the gas-phase abstraction Rh(acac)(cod) + CH3 → Rh(cyclo[CH2CH2CHCHCH2CHCHCH])(acac) + CH4, acac: acetylacetonate, cod: 1,5-cyclooctadiene
functional: ωB97X-D3(BJ)
Hirshfeld charge on the Rh in the first product: 0.35 e
C-H distance (new bond in the second product): 1.10 Å
C-H Mayer bond order (new bond in the second product): 1.00
Hirshfeld charge on the C in the second product: -0.17 e